DFT results

Li3Nd2YSe6 in C2/m was studied in r2SCAN shifted to the HSE06 gap, where its refractive index in the long-wavelength limit equals 2.48, its high-frequency dielectric constant ε∞ equals 6.15, its 589 nm refractive index equals 2.67, its double refraction at long wavelengths equals 0.105, its optical birefringence at 589 nm equals 0.140 and its direct optical absorption onset E_onset at 1 μm⁻¹ equals 3.24 eV.
Within DFT (r2SCAN), tetragonal La₃ScZn₄ in P4/mmm is found to have a PDOS(EF) of lanthanum 5d orbitals per eV per atom of La of 1.48, a PDOS(EF) of lanthanum 4f orbitals per eV per atom of La of 0.16, a PDOS(EF) of scandium 3d orbitals per eV per atom of Sc of 1.24 and a PDOS(EF) of zinc 3d orbitals per eV per atom of Zn of 0.016.
Within DFT (r2SCAN), tetragonal Ca₂Au₃ZnGe₄ in P4̄m2 is found to have a computed band gap of 0.00 eV.
rhombohedral Sc₂Cu₇ in R3̄m was studied in DFT (r2SCAN), where its unscreened free-electron (Drude) plasma energy equals 4.20 eV, its minimum unscreened plasma energy over polarizations equals 3.69 eV, its lowest plasmon energy equals 12.01 eV, its plasmonic quality factor −ε1/ε2 at 633 nm equals 0.56, its solar absorptance of an opaque sample equals 33 % and its luminous transmittance of a 10 nm thick film equals 37 %.
Within r2SCAN+rVV10, trigonal RbTlCdBr₆ in P312 is found to have an energy offset between the first and second valence bands of 0.00 eV.
PdGa6Al in C2/m was studied in DFT (r2SCAN), where its ε1 at 633 nm equals -18 and its ε2 at 633 nm equals 38.
orthorhombic Np₂OCl₈ in Immm was studied in hybrid DFT (HSE06), where its computed smallest direct band-gap energy Eg,dir equals 2.84 eV.
Within DFT (r2SCAN), orthorhombic Sr₃In₈Sn₃ in Immm is found to have a formation energy of -0.38 eV atom⁻¹.